Simulation summary

| Crystal | Case | Theory | Remark | Core-electron binding energy shift ΔCEBE of Zn 2p from the Zn mean in the defect-free film [eV] |
|---|---|---|---|---|
| low-density amorphous InGaZnO4 (5.24 g/cm³) | Zn atom (neighbours O at 1.99, 2.00 and 2.03 Å; H at 1.73 Å; nearest metal Zn at 2.73 Å; 1.73 Å from the defect) at an O vacancy holding one H (charge +1; as H on metal; the missing O was bonded to 1 In, 1 Ga and 1 Zn; nearest metals In at 2.1 Å, Zn at 2.4 Å, Ga at 3.3 Å, In at 3.5 Å and Zn at 3.7 Å) | HSE06 ΔSCF on r²SCAN geometries | not checked against measurements; a learned potential made the glass; includes a lasting rearrangement of the glass; without the cell's charged background, about 0.2 eV higher per unit of positive charge | 0.30 |